Simulation summary

crystal	space group	functional	remark	net magnetic moment [μB/atom]
Fe6MnGe6	#191	DFT-r2SCAN	-	1.32
Ga2ZnCu3Si5AsP12	#82	DFT-r2SCAN	-	0.00
GaI3	#36	DFT-r2SCAN	-	0.00
Mo3Ta4Te14	#190	r²SCAN+rVV10	-	0.00
NaZn3AlSe5	P212121	r²SCAN+rVV10	-	0.00
Hf3InS6	#148	r²SCAN+rVV10	-	0.00
Mg3CdV4F16	Immm	r²SCAN+U	-	0.00
SnCdTe2	#160	HSE06+D3	-	0.00
WO3	P-3m1	DFT-r2SCAN	-	0.00
Zn4MgO5	#33	DFT-HSE06	-	0.00
Cu3Zr2	#139	DFT-r2SCAN	the magnetic order is undecided	0.00
Mg2As2O7	#14	DFT-r2SCAN	-	0.00
BeGeAs2	#122	DFT-HSE06	-	0.00
Zr8Ga3Si5Te8	#115	DFT-r2SCAN	-	0.00
alpha-MnSrO3	#194	DFT-r2SCAN	-	0.00
VAl15Te8S16	#7	r²SCAN+rVV10	the magnetic order is undecided	0.05